Calculated properties

Crystal; Symmetry; System; Theory; Remark; Result; measured
TiGe2O6; C2; (001)-oriented surface, 5.9 Å thick film; MS2; -; electron affinity 4.83 eV; -
Tl6TaNbSe8; P-43m; -; r2SCAN; -; mean electron effective mass 1.20 electron masses; -
Al2SbAs; Pmc21; -; PBE; -; volume 26.7 Å³ per atom; -
Ru4Ge3Si; R3; neutral Ru-on-Si antisite, 32-atom cell; r2SCAN; -; "mean outward shift of the defect site's first shell of neighbours 0.064 Å; largest shift of a host atom 0.309 Å"; -
SrCaH4; Pmc21; (010)-oriented surface, 6.9 Å thick film; BLYP+D3(BJ); -; calculated band gap 3.19 eV; -
GaAlP2; R3m; (11-20)-oriented surface, 7.7 Å thick film; HSE06@PBE; -; electron affinity 4.02 eV; -
Sr4Al3InSn4; P3m1; -; r2SCAN; -; formation energy -0.55 eV per atom; -
MgCd2ZnTeS3; P1; -; PET-OMat-S (machine-learned potential); -; formation energy -0.77 eV per atom; -
Sn4S7Se; Cm; arsenic substituting for sulfur (AsS) (site 3 of 7), dopant: As, 14.3%; optB88-vdW; -; calculated gap between filled and empty levels 0.000 eV; -
γ-InSe; R3m; sheet, 2 layers; LDA (VWN); -; hole mass (harmonic mean over directions) 1.778 m_e; -
Pt2SeSTe2; P3m1; -; PBE+D3(BJ); -; energy of mixing from PtSTe and PtSeTe in the P-3m1 structure 2.202 meV/atom; -
BaSrPt2As2; P-3m1; neutral barium antisite on the strontium site (BaSr), periodic cell with 24 atoms; PBEsol; -; "mean outward shift of the defect site's first shell of neighbours 0.045 Å; largest shift of a host atom 0.090 Å"; -
RuAl; -; (110) film, about 11 Å thick; PBEsol; -; calculated band gap 0.00 eV; -
ε-tantalum nitride; P-62m; (10-10)-oriented surface, 16.6 Å thick film; AM05; -; work function 3.90 eV; TaN (phase not stated): work function = 4.3 eV (film, approximate, gate metal)
SnSi2; Imma; (100)-oriented surface, 8.1-Å-thick slab passivated with hydrogen; PET-MAD-S 1.6 (machine-learned potential); -; surface energy relative to the bulk and H2 molecules 0.248 J/m²; -
In3Al2GaN6; P31m; -; PBEsol; doubtful; static dielectric constant 11.5; -